{"formula": "NaNdO₂", "sg": "R3̄m", "xc": "r²SCAN", "theoretical density [g/cm³]": 5.38, "energy above the lowest-energy combination of other phases [meV atom⁻¹]": 41}
{"formula": "MgC₂Se₂O₆F₆", "sg": "R3̄", "xc": "HSE06+D3", "magnetic moment [μB/atom]": 0.0}
{"formula": "MgMoN₂", "sg": "P6₃/mmc", "case": "neutral missing nitrogen atom (v_N)", "xc": "r²SCAN", "total magnetic moment change ΔM upon vacancy formation [Bohr magnetons]": 1}
{"formula": "iridarsenite (IrAs₂)", "xc": "r²SCAN+rVV10", "formation energy from the elements [eV atom⁻¹]": -0.6}
{"formula": "Mn₂VO₅", "sg": "Pnma", "xc": "r²SCAN+U", "largest local moment [Bohr magnetons]": 4.17, "μ0M [T]": 0.47, "E(lowest non-FM order) − E(FM) [meV per magnetic atom]": -6.5}
{"formula": "Mn₃O₂F₄", "sg": "P4₂/mnm", "xc": "r²SCAN+U", "calculated energy gap [eV]": 1.8}
{"formula": "Tm₂Te₅O₁₃", "sg": "P1̄", "xc": "the study of doping limits (r²SCAN+rVV10, against HSE06's band edges)", "n-type doping limit below the conduction band minimum [eV]": 1.53, "EF − EV at the p-type doping limit [eV]": 1.49}
{"formula": "CaGdO₂", "sg": "R3̄m", "case": "interstitial chlorine atom (Clᵢ)", "xc": "r²SCAN", "remark": "with one O atom pushed out of its site, with the framework broken", "interstitial chlorine binding energy [eV]": -0.18}
{"formula": "FeRh4Si2", "sg": "R-3m", "xc": "r²SCAN", "formation energy from the elements [eV atom⁻¹]": -0.7}
{"formula": "LaPt₅Ge₂", "sg": "Immm", "xc": "r²SCAN", "calculated energy gap [eV]": 0.0}
{"formula": "Sc₅CuIn₃(0001) surface", "sg": "P6₃/mcm", "xc": "r²SCAN+rVV10", "surface energy γ [J/m²]": 1.4}
{"formula": "LaMg4Ir", "sg": "P-62m", "xc": "r²SCAN", "average volume per atom [A^3/atom]": 23}
{"formula": "Zr₄TiSiSb₂", "sg": "I4/mcm", "xc": "r²SCAN", "incompressibility [GPa]": 127}
{"formula": "Zr2AlN", "sg": "P63/mmc", "case": "(10-10) surface", "xc": "BEEF-vdW, on RPBE's structures", "E_ads(O) from BEEF-vdW [eV]": -2.94}
{"formula": "La₃ScO₆", "sg": "R3̄", "xc": "r²SCAN", "elongation of the equilibrium crystal shape": 1, "flatness of the equilibrium crystal habit": 1.03, "relative area of the most exposed facet family in the Wulff construction [%]": 36, "mean specific surface energy of the Wulff polyhedron [J/m²]": 0.98, "5 nm particle formation energy [eV atom⁻¹]": -3.583, "Wulff shape sphericity Ψ": 0.92}
{"formula": "RbB₃O₅", "sg": "P2₁2₁2₁", "xc": "r²SCAN", "formation energy from the elements [eV atom⁻¹]": -2.6}
{"formula": "Sc₂Pd₃Ga", "sg": "P3̄m1", "xc": "r²SCAN", "average volume per atom [A^3/atom]": 17}
{"formula": "Li₅NiNb₆O₁₈", "sg": "P3", "xc": "r²SCAN", "remark": "the magnetic order is undecided", "largest local moment [Bohr magnetons]": 1.49, "μ0M [T]": 0.04, "absolute value of the spin polarization at EF [%]": 99, "E(lowest non-FM order) − E(FM) [meV per magnetic atom]": 0.0}
{"formula": "Sc2Br3", "sg": "C2/m", "xc": "HSE", "calculated energy gap [eV]": 1.1}
{"formula": "Gd₃AlO(111) surface", "sg": "Pm3̄m", "xc": "r²SCAN+rVV10", "surface energy γ [J/m²]": 1.3}
{"formula": "Ca₂Rh₁₂Ge₇", "sg": "P6̄", "xc": "r²SCAN", "√⟨v_F²⟩ [10⁵ m/s]": 2.19, "unscreened plasma frequency along a [eV]": 1.82, "plasma frequency along the b axis [eV]": 1.82, "plasma energy along the c direction [eV]": 2.27}
{"formula": "Mn₃Ni", "sg": "P6₃/mmc", "xc": "r²SCAN", "magnetisation with non-collinear order allowed [T]": 0.00, "energy of the FM state above the lowest magnetic order (collinear or noncollinear) [meV per magnetic atom]": 219}
{"formula": "NbRu", "sg": "P4/mmm", "xc": "r²SCAN", "magnetic moment [μB/atom]": 0.0}
{"formula": "Fe₇Co(411) surface", "sg": "Im3̄m", "xc": "r²SCAN", "surface energy γ [J/m²]": 2.7}
{"formula": "Sr₂Rh₅B₄", "sg": "Fmmm", "xc": "r²SCAN", "magnetic moment [μB/atom]": 0.0}
{"formula": "Sr3Al2O6", "sg": "I4/mmm", "xc": "a fit to the RPA's screening (on r²SCAN's bands)", "inverse screening length [Å⁻¹]": 1.44}
{"formula": "Sc₂MgO", "sg": "R3̄m", "xc": "r²SCAN", "elongation of the equilibrium crystal shape": 1.13, "flatness of the equilibrium crystal habit": 1, "relative area of the most exposed facet family in the Wulff construction [%]": 52, "mean specific surface energy of the Wulff polyhedron [J/m²]": 1.12, "5 nm particle formation energy [eV atom⁻¹]": -1.422, "Wulff shape sphericity Ψ": 0.93}
{"formula": "Ca₅Au₄", "sg": "P2₁/c", "xc": "r²SCAN", "incompressibility [GPa]": 45}
{"formula": "GdYAl₄(210) surface", "sg": "F4̄3m", "xc": "r²SCAN", "surface energy γ [J/m²]": 1.5}
{"formula": "RaTaS₃(101̄0) surface", "sg": "P6₃/mmc", "xc": "r²SCAN+rVV10", "work function φ [eV]": 2.7}
{"formula": "MnNi7As2", "sg": "I4/mmm", "xc": "r²SCAN", "modulus of rigidity [GPa]": 58, "Young modulus [GPa]": 157}
{"formula": "Sn₂(BF₄)F₃", "sg": "P2₁/c", "xc": "DD-RSH-CAM with spin-orbit coupling", "calculated energy gap [eV]": 7.5}